DFT results

Calculations on zinc-blende AlN ([111] axis strained uniaxially by -1.5%) with DFT-r2SCAN yield an a-axis lattice constant of 4.352 Å, a calculated density of 3.304 g/cc, an average nearest-neighbor distance ⟨d<sub>NN</sub>⟩ of 1.875 Å, a shortest Al nearest-neighbour distance of 1.875 Å, a maximum first-shell bond length around aluminum of 1.888 Å and a mean ε<sub>trans</sub> of 0.227 %. Experimentally, unstrained AlN (P63mc) has a density of 3.255 g/cm³ (ceramic, 98-99.8% purity). Experimentally, unstrained AlN (zincblende, F-43m) has a = 4.38 Å (metastable polytype).